{"formula": "isolated Mo adatom on Rh(100)", "xc": "r²SCAN+rVV10", "remark": "the program warned about an electronic state", "shortest distance to an Rh atom at the transition state of the lowest-barrier hop [Å]": 2.20, "height above the topmost atom of the clean surface at the saddle point of the lowest-barrier hop [Å]": 1.66, "Bader charge in the transition state (TS) of the easiest hop [e]": 0.70, "absolute value of the Hirshfeld-projected spin moment on the adatom, easiest-hop TS [μ_B]": 1.21}